With r2SCAN+rVV10//rev-vdW-DF2, we obtain for the reaction Co(Me-amd)2* → Co(Me-amd)* + Me-amd* on Co(0001) (Me-amd: N,N'-dimethylacetamidinate) (remark: this method puts whole depositions too far uphill; its magnetic state may differ from rev-vdW-DF2's; may be bound too weakly, as this method favours another spin) a ΔEr (each adsorbed species calculated separately) of -0.25 eV. With r2SCAN on HSE06 geometries, we obtain for Lu on Hf's site in monoclinic HfO2 [P21/c] (charge 0, spin 1/2, about C1 symmetry, nucleus: O with 3 Hf at 2.04 to 2.20 Å, 2.69 Å from the atom with the most spin) (remark: a lower, rearranged state exists) a ¹⁷O quadrupolar coupling constant CQ of -1.75 MHz and a Voronoi spin population of the atom of 0.078 electrons. Calculations on an In atom (bonded to 5 O; 2.20 Å from the defect) at an O vacancy (charge +2; the missing O was bonded to 3 In; nearest metals In at 2.2 Å, In at 2.4 Å, In at 2.7 Å, Ga at 2.8 Å and Zn at 3.3 Å) in amorphous In-Ga-Zn oxide (In:Ga:Zn = 2:3:1) with LAK on r2SCAN geometries (remark: such values missed their lab check, which had only other elements; a learned potential made the glass) yield a ¹¹⁵In quadrupole coupling C_Q (eQV_zz/h) of 210 MHz. With G0W0 from r2SCAN + r2SCAN+rVV10 relaxation energies, we obtain for substitutional rhenium on the aluminum site (Re_Al) in ordered Ga0.5Al0.5Sb [P-4m2] (ordered alloy) (remark: spin-orbit coupling matters here, and is left out; less sure for a partly filled d or f shell; not converged with the cell's size; not checked against measurements) a (+/0) defect level above the top of the valence band of 0.23 eV. With HSE06 on r2SCAN geometries, we obtain for tungsten diffusion by exchange with a vacancy in Ti2AlC [P63/mmc] (starting from W_Al + V_Al, lowest-energy pair with W moved to the Ti site) (remark: not checked against measurements; a hybrid on so coarse a k-mesh is unreliable in a metal; activation energies built on it missed their lab check) a barrier to migration parallel to the (001) plane of 1.44 eV and a highest transition-state energy among the impurity hops, referenced to the ground-state impurity–vacancy complex of 1.44 eV. With ωB97M-V//r2SCAN+rVV10, we obtain for the reaction Al* + F* + iPrOH(g) → Al(OiPr)* + HF(g) at a top Al atom (originally bonded to 6 F) on alpha-AlF3 (01-12), 6-fold coordinated site (in-plane supercell area: 1.92 nm2) (remark: not checked against measurements) a ligand uptake energy (negative = exothermic) of -0.15 eV. Calculations on the band of the Al-C stretch of CH3 bonded to Al (mixed with the motion of the slab's own bonds; one mode per cell) at the reacting site after the step AlMe2* → AlMe* + Me* (earlier: AlMe3 monomer dissociates at its bond to Me) on bare amorphous InGaZnO4 (1.2 nm² cell) with GGA-PBEsol (remark: such values missed their lab check in r2SCAN+rVV10; one small patch, and a learned potential made the glass; the product may have lower forms) yield a harmonic vibrational wavenumber ν̃ of 633 cm⁻¹. With PW6B95-D3(BJ)//ωB97X-D3(BJ), we obtain for the homogeneous gas reaction in which Ta(C2H5)F4 and Zn(C2H5)2 swap ligands to yield Ta(C2H5)2F3 and Zn(C2H5)F (remark: not checked against measurements) an enthalpy of reaction at 298 K of 57.4 kJ mol⁻¹.